First-principles data

triclinic RuGe4P4 (No. 1); HSE; calculated energy band gap 1.91 eV